DFT results

With PBEsol + harmonic transition-state theory on rescaled r2SCAN geometries and vibrations, we obtain for helium diffusing interstitially in tungsten (Pm-3n) (remark: not checked against measurements; rough, as the barrier is comparable to kT; most of the impurity would be trapped at vacancies, so a measured diffusivity would be lower) a log10 of the diffusivity in m²/s (100 °C) of -8.4, a log10 of the diffusivity in m²/s (400 °C) of -7.8, a log10 of the diffusivity in m²/s (800 °C) of -7.5, an activation energy of diffusion (Arrhenius slope at 400 °C) of 0.09 eV and a log10 of the diffusion prefactor D0 in m²/s (400 °C) of -7.1.
With PBEsol + harmonic transition-state theory on rescaled r2SCAN geometries and vibrations, we obtain for F migration by the interstitial mechanism in Ti5Si3 (P63/mcm) (in the fastest direction, along [001]) (remark: not checked against measurements) a log10 of the diffusivity in m²/s (100 °C) of -31.1, a log10 of the diffusivity in m²/s (400 °C) of -20.2, a log10 of the diffusivity in m²/s (800 °C) of -15.2, an activation energy of diffusion (Arrhenius slope at 400 °C) of 1.81 eV and a log10 of the diffusion prefactor D0 in m²/s (400 °C) of -6.7.
With RPBE + harmonic transition-state theory on rescaled r2SCAN geometries and vibrations, we obtain for He migration by the interstitial mechanism in IrO2 (P42/mnm) (in the fastest direction, along [001]) (remark: not checked against measurements; rough, as the barrier is comparable to kT) a log10 of the diffusivity in m²/s (100 °C) of -7.5, a log10 of the diffusivity in m²/s (400 °C) of -7.2, a log10 of the diffusivity in m²/s (800 °C) of -7.1, an activation energy of diffusion (Arrhenius slope at 400 °C) of 0.05 eV and a log10 of the diffusion prefactor D0 in m²/s (400 °C) of -6.9.
With PBEsol + harmonic transition-state theory on rescaled r2SCAN geometries and vibrations, we obtain for bromine diffusing interstitially in tantalum nitride (P-62m) (at rest Br takes a site of N and pushes that atom out, in the slowest direction, within the (001) plane) (remark: not checked against measurements; the small cell strains the interstitial, raising its energy; the small cell strains the saddle, raising its energy; one saddle of the network is mostly a move of host atoms, with an assumed prefactor; a lower path may have been missed; most of the impurity would be trapped at vacancies, so a measured diffusivity would be lower) a log10 of the diffusivity in m²/s (100 °C) of -69.6, a log10 of the diffusivity in m²/s (400 °C) of -41.1, a log10 of the diffusivity in m²/s (800 °C) of -28.0, an activation energy of diffusion (Arrhenius slope at 400 °C) of 4.73 eV and a log10 of the diffusion prefactor D0 in m²/s (400 °C) of -5.8.
With r2SCAN+rVV10 + harmonic transition-state theory on rescaled r2SCAN geometries and vibrations, we obtain for oxygen diffusing interstitially in cobalt disilicide (Fm-3m) (remark: not checked against measurements; one saddle of the network is mostly a move of host atoms, with an assumed prefactor; one hop wasn't confirmed by a DFT saddle, so a barrier may be higher) a log10 of the diffusivity in m²/s (100 °C) of -23.2, a log10 of the diffusivity in m²/s (400 °C) of -16.0, a log10 of the diffusivity in m²/s (800 °C) of -12.7, an activation energy of diffusion (Arrhenius slope at 400 °C) of 1.20 eV and a log10 of the diffusion prefactor D0 in m²/s (400 °C) of -7.1.
Calculations on Cl migration by the interstitial mechanism in NbN (P-6m2) (at rest Cl takes a site of N and pushes that atom out, in the fastest direction, along [001]) with r2SCAN+rVV10 + harmonic transition-state theory on rescaled r2SCAN geometries and vibrations (remark: not checked against measurements; the small cell strains the interstitial, raising its energy; the small cell strains the saddle, raising its energy; a lower path may have been missed; most of the impurity would be trapped at vacancies, so a measured diffusivity would be lower; reaching this path from the most stable site may cost more) yield a log10 of the diffusivity in m²/s (100 °C) of -55.3, a log10 of the diffusivity in m²/s (400 °C) of -33.6, a log10 of the diffusivity in m²/s (800 °C) of -23.6, an activation energy of diffusion (Arrhenius slope at 400 °C) of 3.60 eV and a log10 of the diffusion prefactor D0 in m²/s (400 °C) of -6.7.
Calculations on an excess helium atom in a-Ta$_2$N (mean over cells, no tunneling) with PBEsol + harmonic transition-state theory on rescaled r2SCAN geometries and vibrations (remark: not checked against measurements; a cell of the glass isn't fully settled; the settled glass's own saddles weren't calculated, which makes the barrier unsure; mostly host atoms move at a saddle, so the prefactor is poor; a most stable site has a host atom moved to another place, and a lower one may have been missed; one hop may have a higher saddle; for H in metallic glasses such barriers are mostly above the measured ones; a learned potential made the glass; may be off by several orders of magnitude) yield a log10 of the diffusivity in m²/s (25 °C) of -50.4, a log10 of the diffusivity in m²/s (100 °C) of -41.6 and a log10 of the diffusivity in m²/s (400 °C) of -25.9.
With RPBE + harmonic transition-state theory on rescaled r2SCAN geometries and vibrations, we obtain for fluorine diffusing interstitially in tantalum diboride (P6/mmm) (in the slowest direction, along [001]) (remark: not checked against measurements; the real crystal is probably full of vacancies, unlike this ideal one; most of the impurity would be trapped at vacancies, so a measured diffusivity would be lower) a log10 of the diffusivity in m²/s (100 °C) of -19.9, a log10 of the diffusivity in m²/s (400 °C) of -13.6, a log10 of the diffusivity in m²/s (800 °C) of -10.7, an activation energy of diffusion (Arrhenius slope at 400 °C) of 1.05 eV and a log10 of the diffusion prefactor D0 in m²/s (400 °C) of -5.7.
Calculations on chlorine diffusing interstitially in RuTi (Pm-3m) with RPBE + harmonic transition-state theory on rescaled r2SCAN geometries and vibrations (remark: not checked against measurements; most of the impurity would be trapped at vacancies, so a measured diffusivity would be lower) yield a log10 of the diffusivity in m²/s (100 °C) of -21.6, a log10 of the diffusivity in m²/s (400 °C) of -14.8, a log10 of the diffusivity in m²/s (800 °C) of -11.6, an activation energy of diffusion (Arrhenius slope at 400 °C) of 1.13 eV and a log10 of the diffusion prefactor D0 in m²/s (400 °C) of -6.3.
Calculations on iodine diffusing interstitially in rhodium silicide (Pnma) (at rest I takes a site of Si and pushes that atom out, in the slowest direction, along [100]) with r2SCAN + harmonic transition-state theory (remark: not checked against measurements; the lowest interstitial has a host atom off its site, which may take a high barrier to reach; the small cell strains the interstitial, raising its energy; the small cell strains the saddle, raising its energy; one saddle of the network is mostly a move of host atoms, with an assumed prefactor; a lower path may have been missed; most of the impurity would be trapped at vacancies, so a measured diffusivity would be lower) yield a log10 of the diffusivity in m²/s (100 °C) of -49.4, a log10 of the diffusivity in m²/s (400 °C) of -30.3, a log10 of the diffusivity in m²/s (800 °C) of -21.4, an activation energy of diffusion (Arrhenius slope at 400 °C) of 3.17 eV and a log10 of the diffusion prefactor D0 in m²/s (400 °C) of -6.5.
With r2SCAN + harmonic transition-state theory, we obtain for oxygen diffusing interstitially in vanadium disilicide (P6$_2$22) (in the slowest direction, along [001]) (remark: not checked against measurements; a lower path may have been missed) a log10 of the diffusivity in m²/s (100 °C) of -16.7, a log10 of the diffusivity in m²/s (400 °C) of -12.2, a log10 of the diffusivity in m²/s (800 °C) of -10.1, an activation energy of diffusion (Arrhenius slope at 400 °C) of 0.75 eV and a log10 of the diffusion prefactor D0 in m²/s (400 °C) of -6.6.
With RPBE + harmonic transition-state theory on rescaled r2SCAN geometries and vibrations, we obtain for fluorine diffusing interstitially in hafnium diboride (P6/mmm) (in the slowest direction, along [001]) (remark: not checked against measurements; most of the impurity would be trapped at vacancies, so a measured diffusivity would be lower) a log10 of the diffusivity in m²/s (100 °C) of -30.4, a log10 of the diffusivity in m²/s (400 °C) of -19.2, a log10 of the diffusivity in m²/s (800 °C) of -14.0, an activation energy of diffusion (Arrhenius slope at 400 °C) of 1.86 eV and a log10 of the diffusion prefactor D0 in m²/s (400 °C) of -5.3.